DFT results

According to PBEsol, W substituting for Al at the Σ5 (310)[001] symmetric tilt grain boundary in RhAl with the CsCl structure (areal solute density 1/0.84 nm⁻²) (remark: not checked against measurements) has a segregation energy at the most stable site, relative to a substitutional site in bulk RhAl (negative = favorable segregation) of -1.39 eV.